DFT results

Formula	Space group	System	Theory	Remark	Result
Y15C19	P4/mnc, #128	-	r2SCAN	-	net spin moment 0.00 μ_B/atom
O3-NaCrO2	R-3m	face: (0 0 1)	r2SCAN	-	minimum surface energy among terminations of the (001) plane 1.31 J/m2; (001) work function for the energetically most favorable termination 1.99 eV
Mn9Co8NiAl18	C2/m	-	r2SCAN	-	mass per unit volume 5.59 g/cm³; decomposition energy (negative if stable) 19 meV/atom; E_coh 4.20 eV/atom; N(EF) 0.34 per eV per atom
NbAl2	P63/mmc	-	r2SCAN	-	elastic shear modulus 93 GPa; Young's modulus of elasticity 232 GPa
Sc3Sb2Se	P-3m1, #164	-	r2SCAN	-	net spin moment 0.00 μ_B/atom
CaMgGe3O8	R-3m	(0001) surface	r2SCAN	may be polar	specific surface energy 1.72 J/m2
Hf2InN	P63/mmc	interstitial O	r2SCAN	-	binding energy of a single interstitial O atom 3.19 eV; volume change on inserting one O atom 10.4 Å^3; change in the cell's net magnetic moment due to a single oxygen interstitial 0.00 μB
Sr2Ge3	Cmcm, #63	-	r2SCAN	-	formation energy from the elements -0.58 eV/atom
Zr2PS2	R-3m, #166	-	r2SCAN	-	formation energy from the elements -1.67 eV/atom
Au5Sn2	C2/c, #15	-	RPBE	-	ΔE_OH* (RPBE) 0.18 eV
LiLa2Ni4Ge3	P-4m2, #115	-	r2SCAN	-	net spin moment 0.00 μ_B/atom
BeCdSn2As4	I-42m, #121	-	r²SCAN+rVV10	-	mass per unit volume 5.53 g/cm³; decomposition energy (negative if stable) 10 meV/atom; E_coh 3.26 eV/atom
SrIBr (1 0 1) surface	Pnma, #62	-	r²SCAN+rVV10	-	specific surface energy 0.38 J/m2
ordered ZnTe0.8Se0.2	Imm2, #44	-	DD-r²SCANH with spin-orbit coupling	-	smallest vertical gap relative to the band gap Eg, both from DD-r2SCANH 0.00 eV
Ag2GeTeS2 (1 2 1) surface	Imm2, #44	-	r²SCAN+rVV10	-	specific surface energy 0.45 J/m2
Zr2TiO6	P42/mnm, #136	-	r2SCAN	-	mass per unit volume 5.02 g/cm³; decomposition energy (negative if stable) 66 meV/atom; E_coh 7.22 eV/atom